Computed values

1. hexagonal Laves phase WBe₂(0001) surface, 3 Be termination above W and, on the other side, W termination above Be: r2SCAN meta-GGA average surface energy 3.17 J m-2, mean tensile surface stress τ (in-plane average) 2.0 N/m
2. L12 Pt₃Al(1 0 0) surface, 2 Pt termination above PtAl and, on the other side, PtAl termination above 2 Pt: r2SCAN meta-GGA average surface energy 2.08 J m-2, mean tensile surface stress τ (in-plane average) 1.8 N/m
3. chalcopyrite-type ZnSnSb₂(1 0 1) surface, a half-occupied layer of Zn termination above Sb: r2SCAN+rVV10 average surface energy 0.71 J m-2, mean tensile surface stress τ (in-plane average) 1.0 N/m
4. Ba₂InAlO₅(0001) surface (P6₃/mmc), Al termination above 3 O and, on the other side, BaO termination above Al: r2SCAN meta-GGA average surface energy 1.14 J m-2, energy of occupied surface states above the valence band maximum 0.21 eV, mean tensile surface stress τ (in-plane average) 0.3 N/m
5. ZnGeAsP(0 1 1) surface (I2₁2₁2₁), As termination above Zn and, on the other side, Zn termination above P: r2SCAN meta-GGA average surface energy 1.00 J m-2, mean tensile surface stress τ (in-plane average) 1.4 N/m
6. Rh₆GaAl₅(0 1 0) surface (Cmmm), Rh₂Al₂ termination above Rh₂Al₂ and, on the other side, Rh₂GaAl termination above Rh₂Al₂: r2SCAN meta-GGA average surface energy 1.82 J m-2, mean tensile surface stress τ (in-plane average) 3.8 N/m
7. Dy₄MgRh(1 1 1) surface (F4̄3m), 3 Dy termination above Mg and, on the other side, 3 Dy termination above Mg₃Rh: r2SCAN meta-GGA average surface energy 1.06 J m-2, mean tensile surface stress τ (in-plane average) 0.9 N/m
8. Pd₇Se₂(1 0 0) surface (P2₁/c), a half-occupied layer of Pd termination above Pd and, on the other side, a half-occupied layer of Pd termination above Pd and Se: r2SCAN meta-GGA average surface energy 1.05 J m-2, mean tensile surface stress τ (in-plane average) 1.1 N/m
9. DyPS₄(1 1 2) surface (I4₁/acd), S termination above a half-occupied layer of S and S: r2SCAN meta-GGA average surface energy 0.27 J m-2, mean tensile surface stress τ (in-plane average) 0.1 N/m
10. NiCr₃(SO₄)₆(011̄2) surface (R3), O termination above a half-occupied layer of O and O and, on the other side, a half-occupied layer of O termination above O: r2SCAN meta-GGA average surface energy 0.53 J m-2, mean tensile surface stress τ (in-plane average) 0.7 N/m
11. WC-type NbN (P-6m2), (10-11) surface, ending in N over Nb and, on the other side, ending in Nb over N: r2SCAN meta-GGA average surface energy 3.04 J m-2, mean tensile surface stress τ (in-plane average) 4.4 N/m
12. TmPd2Si2 (I4/mmm), (001) surface, ending in half a plane of Si over Tm and, on the other side, ending in half a plane of Si over 2 Pd: r2SCAN meta-GGA average surface energy 1.66 J m-2, mean tensile surface stress τ (in-plane average) 1.4 N/m
13. YAu₂Ga(101̄2) surface (P6₃/mmc), 2 Au termination above YAu and, on the other side, YAu termination above 2 Ga: r2SCAN meta-GGA average surface energy 1.13 J m-2, mean tensile surface stress τ (in-plane average) 0.4 N/m
14. Cr2B (I4/mcm), (110) surface, ending in Cr over 2 B and, on the other side, ending in 2 Cr over Cr: r2SCAN meta-GGA average surface energy 4.12 J m-2, mean tensile surface stress τ (in-plane average) 2.9 N/m
15. Ca₄As₂S(1 0 0) surface (I4̄2d), a half-occupied layer of Ca termination above As and, on the other side, a half-occupied layer of Ca termination above 2 S: r2SCAN meta-GGA average surface energy 0.66 J m-2, depth of empty surface states below the conduction band minimum 0.14 eV, mean tensile surface stress τ (in-plane average) 0.3 N/m
16. SrNiSn₃(1 0 1) surface (I4mm), Sn termination above Ni and, on the other side, Sr termination above Sn and Sn: r2SCAN meta-GGA average surface energy 0.78 J m-2, mean tensile surface stress τ (in-plane average) 1.1 N/m
17. filled skutterudite BaPt₄Ge₁₂(1 1 0) surface, a half-occupied layer of Ge termination above 2 Ge: r2SCAN meta-GGA average surface energy 0.99 J m-2, mean tensile surface stress τ (in-plane average) -0.3 N/m
18. Ru₂FeAl(1 1 1) surface (Fm3̄m), Al termination above Ru and, on the other side, Ru termination above Fe: r2SCAN meta-GGA average surface energy 3.11 J m-2, mean tensile surface stress τ (in-plane average) 1.7 N/m
19. Cu2ZnGeTe2S2 (Fmm2), (111) surface, ending in half a plane of Zn over S and, on the other side, ending in half a plane of Zn over Te: r2SCAN meta-GGA average surface energy 0.35 J m-2, mean tensile surface stress τ (in-plane average) 0.2 N/m
20. ordered Sn₀.₂₅Ge₀.₇₅(1 0 0) surface (P4̄m2), 2 Ge termination above SnGe and, on the other side, SnGe termination above 2 Ge: r2SCAN meta-GGA average surface energy 1.00 J m-2, mean tensile surface stress τ (in-plane average) -0.1 N/m
21. GaSi₂₃(1 1 1) surface (Pm3̄n), Si termination above 3 Si and, on the other side, Si termination above Ga and 3 Si: r2SCAN meta-GGA average surface energy 1.05 J m-2, mean tensile surface stress τ (in-plane average) -0.7 N/m
22. LaMg₄Rh(0 0 1) surface (Pmma), Rh termination above 2 Mg and, on the other side, Mg termination above 2 Mg: r2SCAN meta-GGA average surface energy 0.92 J m-2, mean tensile surface stress τ (in-plane average) 0.1 N/m
23. NbMnP (Pnma), (100) surface, ending in half a plane of P over P and, on the other side, ending in half a plane of P over Mn: r2SCAN meta-GGA average surface energy 2.25 J m-2, mean tensile surface stress τ (in-plane average) 2.5 N/m
24. Al₇C₃N₃(101̄1) surface (P6₃mc), C termination above Al and AlC and, on the other side, Al termination above N: r2SCAN meta-GGA average surface energy 1.87 J m-2, mean tensile surface stress τ (in-plane average) -0.1 N/m